DFT results

tetragonal La2Ir3AgSn4 (space group P-4m2, No. 115) / DFT (r2SCAN) / field gradient Vzz (La): 6.78 ×10²¹ V/m² / field gradient's asymmetry (La): 0.55 / quadrupole coupling size (La): 33.7 MHz / highest NQR line (La): 7.00 MHz / field gradient Vzz (Ag): 4.92 ×10²¹ V/m² / field gradient's asymmetry (Ag): 0.00